MACE-MPA-0 (machine-learned potential) predicts that Ca2Rh2Sb in C2/c has a formation energy of -0.7 eV per atom.

PBEsol gives a (110) slab of monoclinic F5NiY in C2/c, No. 15 (10.1-Å-thick slab) (remark: not the ground state) a net spin moment of 0.3 Bohr magnetons per atom.

HSE06 gives a (001) slab of monoclinic Al2KNbO6 in C2/c, No. 15 (8.5-Å-thick slab) an ionization potential of 7.1 eV.

HISS gives a Li_{Pd} center (4-fold site) in orthorhombic Ba2Pd3Sb4Y in C222, No. 21 (sublattice concentration 1/9) a near-Fermi-level density of states (DOS, window half-width ≈ 0.4 eV) of 0.214 states/eV per atom.

PBEsol predicts that the (010) surface of CrPtNi3 in C2/m (7.2 Å film) has a surface energy γ of 2.7 J/m^2.

rVV10 gives monoclinic Sb2Sc2Se3Te3 in Cm, No. 8 an effective mass of electrons of 0.39 m_e.

MACE-MPA-0 (machine-learned potential) predicts that monoclinic Bi4CaLi8Sr in P2/m, No. 10 has a G_Hill of 22.44 GPa, a polycrystalline Young's modulus (Hill) of 53.09 GPa, a maximum zone-centre phonon frequency ω_max of the modelled cell of 371.1 cm⁻¹, a mixing enthalpy with respect to R-3m Li4SrBi2 and R-3m Li4CaBi2 of 3.794 meV atom⁻¹, a ν (Hill average) of 0.183 and a longitudinal wave velocity of the polycrystalline aggregate of 3.373 km/s.

WC gives LiGaO2 in I-42d (remark: doubtful: it includes the strain energy of another functional's geometry) a formation energy of -2.0 eV per atom.

HSE06+D3 gives monoclinic PtSe4Zr in C2/m, No. 12 a calculated bandgap of 1.1 eV.

PBE0-1/3 gives orthorhombic CrGaS3 in Cmc2_1, No. 36 a maximum local spin moment of 3.074 μB.

BEEF-vdW gives tetragonal Pt4W in I4/m, No. 87 a near-Fermi-level density of states (DOS, window half-width ≈ 0.4 eV) of 0.820 states/eV per atom.

PBEsol gives a (001) slab of monoclinic HfO4V in P2_1/c, No. 14 (14.6-Å-thick slab) a surface energy γ of 0.9 J/m^2.

LDA gives a neutral O interstitial in CuAl5 in P-3m1 (24-atom cell) a near-Fermi-level density of states (DOS, window half-width ≈ 0.4 eV) of 0.340 states/eV per atom.

AM05 predicts that Pt3In in C2/m has a near-Fermi-level density of states (DOS, window half-width ≈ 0.4 eV) of 0.628 states/eV per atom.

r²SCAN gives hexagonal AuCu2Mg3Y3 in P-62m, No. 189 a near-Fermi-level density of states (DOS, window half-width ≈ 0.2 eV) of 0.845 states/eV per atom.

SevenNet-0 (machine-learned potential) gives a (110) slab of cubic InRhRuTi in F-43m, No. 216 (4.4-Å-thick slab) a surface energy γ of 1.1 J/m^2.

PBEsol predicts that a (10-10) film of ScZr2N3 (about 11 Å thick ({211} on the underlying cubic axes), with C for the outermost N) has a near-Fermi-level density of states (DOS, window half-width ≈ 0.2 eV) of 0.494 states/eV per atom.

SevenNet-l3i5 (machine-learned potential) gives rhombohedral cerium gallate (CeGaO3) in R-3c, No. 167 a formation energy of -2.6 eV per atom.

In experiments on undoped SiC (phase not stated), the band gap is 3.05 eV (one of several polytypes). DD-PBE0 predicts that a Ge_{C} center (site 1 of 5) in trigonal silicon carbide (SiC) in P3m1, No. 156 (sublattice concentration 1/35) has a calculated largest gap near E_F of 2.350 eV and a calculated energy separation between the highest filled and lowest empty states of 2.350 eV.

r²SCAN predicts that a N_{C} center in rhombohedral CRhTi2 in R-3m, No. 166 (sublattice concentration 1/7) has a substitution energy E_sub of -2.0 eV.

r2SCAN+rVV10 predicts that the (100) surface of Co2Ge3O8 in C2/m (4.8 Å film) has a maximum local spin moment of 2.461 μB.

BEEF-vdW gives a neutral Bi vacancy (next to 3 Bi and 3 Se) in SnBiSe in P3m1 (24-atom cell, from the pure elements) (remark: doubtful: it includes the strain energy of another functional's geometry) a formation energy of 0.8 eV.

SevenNet-0 (machine-learned potential) predicts that the (100) surface of Mg2Au2Ag in P4/mbm (11.2 Å film) has a surface energy γ of 0.9 J/m^2.

HSE06 predicts that a S_{Se} center in monoclinic CuSc2Se in P2_1/m, No. 11 (sublattice concentration 1/8) has a substitution energy E_sub of -0.5 eV.